Simulation summary

In2Ag2Au in Aea2, #41 was studied in PBEsol, where its mean atomic volume equals 20.6 Å³/atom. Nb3TaAs2P2 in Cm, #8 was studied in PBE, where its minimum optical phonon frequency ω_min at the Γ point (imaginary modes negative) equals 126.0 1/cm.